Rb2TeAt6 (space group I4/m) was studied in GGA-PBEsol (remark: doubtful), where its directionally averaged hole effective mass (harmonic mean) equals 0.454 mₑ.

Li2Al2SeTe3 (space group C2) was studied in r2SCAN meta-GGA, where its directionally averaged hole effective mass (harmonic mean) equals 0.522 mₑ.